DFT results

With r²SCAN+U, we obtain for monoclinic Fe<sub>10</sub>O<sub>11</sub>F<sub>9</sub> (No. 6) a CBM effective mass of 4.10 m_e. With DFT (r2SCAN), we obtain for CaPuTiO6 (P-31c) a CBM effective mass of 17.00 m_e. With r²SCAN+rVV10, we obtain for monoclinic ThS<sub>2</sub>Cl<sub>2</sub> (No. 12) a CBM effective mass of 1.30 m_e. With DFT (r2SCAN), we obtain for half-Heusler YAuSn a CBM effective mass of 0.39 m_e.